First-principles data

* 4H-SiC [P63mc], Mg on Si's site next to Ti on Si's site, 4H polytype, charge 0, spin 1, on the quasi-cubic site of Si and the quasi-cubic site of Si, about C1 symmetry, nucleus: Si with 4 C at 1.84 to 1.88 Å, 3.78 Å from the atom with the most spin: hybrid DFT (HSE06) (remark: the ground state is unsure; the isotropic part lacks core polarization) isotropic ²⁹Si hyperfine coupling a 14.3 MHz, axial ²⁹Si hyperfine coupling b (A∥ = a + 2b) 0.26 MHz